Computed values

r2SCAN run on SnAu4Ca3 in #166, In_Au defect (14-fold site), 1/16 substitution finished: substitution energy = 0.67 eV
optPBE-vdW run on Cu6CaAs2 in #123, As_i^{0} defect, pure-element reservoirs, 36-atom supercell (remark: doubtful: it includes the strain energy of another functional's geometry) finished: defect formation energy = 1.73 eV
EAM (force field) run on ZrAu2Al in Fm-3m, (110) surface, 4.6 Å film finished: surface energy = 1.00 J/m²
PBEsol run on Pb4GeTe5 in I4 finished: theoretical smallest direct gap = 0.714 eV
r2SCAN run on GaCuCa4 in #97, O_i^{0} defect, simulation box of 24 atoms finished: largest shift of a host atom = 0.241 Å
PBEsol+DMFT run on Mn3GeSn2 in #191, Sb_Sn defect, 1/12 substitution finished: largest lasting moment of a d shell in the paramagnet = 2.471 μB, largest instantaneous moment of a d shell = 2.943 μB
HISS run on VO in P4/nmm, (100) surface, 9.8 Å film (remark: doubtful: it includes the strain energy of another functional's geometry) finished: surface energy = -0.38 J/m²
PBEsol run on VTa2O6 in #12 finished: lowest optical phonon at the zone centre (negative if imaginary) = 102.4 cm⁻¹
LDA run on ordered Mg0.25Zn0.75Se0.5Te0.5 in #156, Sb_Zn defect (next to 1 Se and 3 Te), 1/12 substitution (remark: doubtful) finished: net spin moment of the cell = 0.444 μB, largest spin moment on one atom = 0.267 μB
MS2 run on RuO2 in P42/mnm, Br substituting for O, 1 in 16 (remark: doubtful: it includes the strain energy of another functional's geometry) finished: substitution energy = 4.19 eV
r2SCAN run on Cu2NiMg4 in #166, Mg_Ni^{0} defect, simulation box of 28 atoms finished: mean outward shift of the defect site's first shell of neighbours = 0.065 Å, largest shift of a host atom = 0.140 Å
PBEsol run on U4ReOsAl6 in P-3m1, (10-10) surface, 4.5 Å film (remark: doubtful: the cells may differ in a second way, such as a distortion that only some of them made, so their differences needn't come from the stated change) finished: net moment = 0.45 μB per atom
WC run on K4BeP2 in R-3m, (11-20) surface, 13.8 Å film finished: ionization potential = 2.54 eV
r²SCAN+SOC run on AlHf2B6 in #191, (10-10) surface plane, 13.9 Å thin film finished: work function = 4.33 eV
r2SCAN run on Al4InN2P3 in #160, (11-20) surface plane, 7.3 Å thin film finished: surface energy = 0.73 J/m²
r²SCAN+SOC run on AlTa4Si in #97 finished: volume = 16.5 Å³ per atom